Computed values

| Compound | Space group | Method | Remark | Total magnetic moment per atom [Bohr magnetons per atom] |
|---|---|---|---|---|
| Cl1 La1 Te1 | P4/nmm | HSE06+D3 | - | 0.00 |
| Al1 La5 O13 Si2 | Pm | r2SCAN | - | 0.00 |
| Hf1 N2 Ta1 | P4/mmm | r2SCAN | - | 0.00 |
| Ca2MnO4 | I4/mmm | r2SCAN | - | 0.00 |
| α-silver gallium oxide | - | HSE06 | - | 0.00 |
| In1 Ni2 Y2 | P4/mbm | r2SCAN | - | 0.00 |
| Th6PtC4 | Cmcm | r²SCAN+rVV10 | - | 0.00 |
| B1 tantalum carbide | - | r2SCAN | - | 0.00 |
| As2 B1 Cs3 | C2/c | HSE06 | - | 0.00 |
| Tm4NiHg | F-43m | r2SCAN | 4f moments left out | 0.00 |
| Ba1 Cd1 | Pm3̄m | r²SCAN+rVV10 | - | 0.00 |
| chalcopyrite ZnSiAs2 | I-42d | HSE06 | - | 0.00 |